With r²SCAN + spin-orbit coupling, we obtain for magnesium hafnate (#63) a valence spin splitting of 0.00 meV, a valence spin splitting coefficient α of 0.00 eV Å, a conduction spin splitting of 0.00 meV and a conduction spin splitting coefficient α of 0.00 eV Å.